Simulation summary

At the PBE level, Br substituting for Te in PbCdSeTe (R3m) (1 in 7) (remark: doubtful) shows a ΔE$_{sub}$ of -0.82 eV.
According to PBE, Nb$_2$Mo$_3$ (C2/m, #12) has a volume of 16.6 Å³ per atom.
At the HSE06@PBE level, a Mg$_2$SSe(11-20) slab (P3m1, #156) (thickness t = 12.5 Å) shows a calculated electronic band gap of 3.90 eV.
According to AM05, neutral antisite gallium on the copper sublattice ($\mathrm{Ga_{Cu}}$) in Cu$_2$GaAlO$_4$ (P-3m1, #164) (32-atom cell, chemical potentials of the pure elements) (remark: doubtful: it includes the strain energy of another functional's geometry) has a defect formation enthalpy ΔH$_f$ of 0.20 eV.